Computed values

DD-RSH-CAM gives a substitutional S impurity at the O site (3-fold site) in antarcticite (CaH12O6Cl2) (1 of 12 replaced) a calculated widest gap near the Fermi level of 8.208 eV and a calculated gap between filled and empty levels of 8.208 eV.
DFT-HSE06 predicts that a neutral vacancy on the Sr sublattice in FrSrF3 (Pm-3m) (calculated in a cell of 35 atoms) has a calculated widest gap near the Fermi level of 7.244 eV, a calculated gap between filled and empty levels of 0.082 eV, a net spin moment of the cell of 2 μB and a largest spin moment on one atom of 0.291 μB.
DD-r²SCANH gives P substituting for As in AsOF (P21/c) (1 in 8) a calculated widest gap near the Fermi level of 6.894 eV and a calculated gap between filled and empty levels of 6.894 eV.
DFT-HSE06 gives a neutral vacancy on the In sublattice in InAl5N6 (P3m1) (calculated in a cell of 48 atoms) (remark: doubtful) a calculated widest gap near the Fermi level of 2.467 eV, a net spin moment of the cell of 0.500 μB and a largest spin moment on one atom of 0.269 μB.
DFT-HSE06 gives Ru substituting for Al in rhombohedral LaAlO3 (R-3c) (1 in 8) (remark: doubtful) a calculated widest gap near the Fermi level of 2.182 eV. When undoped LaAlO3 (perovskite, R-3c) is measured, the band gap is 5.6 eV.
DFT-r2SCAN gives Ga2AlB5N8 (R3m) a calculated widest gap near the Fermi level of 2.687 eV and a calculated gap between filled and empty levels of 2.687 eV.
DFT-HSE06 predicts that a substitutional Sb impurity at the Te site in PbCd3Se3Te (Pmm2) (1 of 4 replaced) has a calculated widest gap near the Fermi level of 1.624 eV and a calculated gap between filled and empty levels of 0.000 eV.
DFT-HSE06 gives a substitutional Ba impurity at the Cs site in CsCeCdSe3 (Cmcm) (1 of 6 replaced) (remark: doubtful) a calculated widest gap near the Fermi level of 2.794 eV. In the lab, undoped CsCeCdSe3 (orthorhombic, Cmcm) shows a band gap of 2.4 eV.
r²SCANh gives neutral Ga on the In site (site 7 of 7) in In7GaSe6S2 (P3m1) (calculated in a cell of 48 atoms) a calculated widest gap near the Fermi level of 1.314 eV and a calculated gap between filled and empty levels of 1.314 eV.
DFT-HSE06 predicts that a neutral H interstitial defect in Mn2RuC6N6 (P-31m) (calculated in a cell of 30 atoms) has a calculated widest gap near the Fermi level of 2.431 eV, a calculated gap between filled and empty levels of 2.431 eV, a net spin moment of the cell of 1 μB and a largest spin moment on one atom of 4.492 μB.
HSEsol predicts that neutral Se on the S site (site 3 of 3) in W3MoS6Se2 (P-6m2) (calculated in a cell of 36 atoms) has a calculated widest gap near the Fermi level of 0.740 eV and a calculated gap between filled and empty levels of 0.740 eV.
DFT-HSE06 predicts that Sn substituting for Ga in Mg2AgGaTe4 (I-42m) (1 in 4) has a calculated widest gap near the Fermi level of 1.091 eV and a calculated gap between filled and empty levels of 0.000 eV.
DFT-HSE06 gives YAuO2 (R-3m) a calculated widest gap near the Fermi level of 3.613 eV and a calculated gap between filled and empty levels of 3.613 eV.
DFT-HSE06 gives a substitutional In impurity at the Ge site in germanium disulphide (I-42d) (1 of 16 replaced) a calculated widest gap near the Fermi level of 3.390 eV and a largest spin moment on one atom of 0.095 μB. Measurements on undoped GeS2 (amorphous, glass) find an optical gap of 3.2 eV (approximate).
r²SCAN+rVV10 predicts that Te substituting for P in KZnP (P63/mmc) (1 in 8) has a calculated widest gap near the Fermi level of 1.263 eV and a calculated gap between filled and empty levels of 0.000 eV.
DFT-PBEsol gives a neutral vacancy on the Ag sublattice in AgTaCl6 (R-3) (calculated in a cell of 32 atoms) a calculated widest gap near the Fermi level of 1.934 eV and a calculated gap between filled and empty levels of 0.000 eV.
DFT-r2SCAN gives a neutral vacancy on the Ga sublattice (site 2 of 6) in ordered GaAs0.375Sb0.625 (Amm2) (calculated in a cell of 32 atoms) a calculated widest gap near the Fermi level of 0.289 eV and a calculated gap between filled and empty levels of 0.000 eV.
HSE06+D3(BJ) gives MgVI4 (R-3m) a calculated widest gap near the Fermi level of 3.653 eV, a calculated gap between filled and empty levels of 3.653 eV and a largest spin moment on one atom of 2.838 μB.
DFT-HSE06 predicts that Ga substituting for B in w-BN (P63mc) (1 in 36) has a calculated widest gap near the Fermi level of 6.476 eV and a calculated gap between filled and empty levels of 6.476 eV. Measurements on undoped BN (hexagonal, P63/mmc) find a band gap of 6.5 eV (approximate).
PBE0-1/3+SOC predicts that stannite Cu2HgSiTe4 (I-42m) has a calculated widest gap near the Fermi level of 1.807 eV and a calculated gap between filled and empty levels of 1.807 eV.
Hartree-Fock predicts that a neutral He interstitial defect in bismuth sesquioxide (Pbcn) (calculated in a cell of 40 atoms) has a calculated widest gap near the Fermi level of 9.379 eV and a calculated gap between filled and empty levels of 9.379 eV. In experiments on undoped Bi2O3 (P21/c), the band gap is 2.8 eV (approximate).
LAK predicts that a neutral vacancy on the O sublattice in scheelite-type yttrium vanadate (calculated in a cell of 24 atoms) has a calculated widest gap near the Fermi level of 1.899 eV and a calculated gap between filled and empty levels of 0.555 eV. As measured, undoped YVO4 (I41/amd) has a band gap of 3.5 eV.
DFT-HSE06 predicts that LaCoC2 (P41) has a calculated widest gap near the Fermi level of 0.392 eV and a calculated gap between filled and empty levels of 0.392 eV.
B1WC gives PbGe2Br6 (R-3m) a calculated widest gap near the Fermi level of 2.939 eV and a calculated gap between filled and empty levels of 2.939 eV.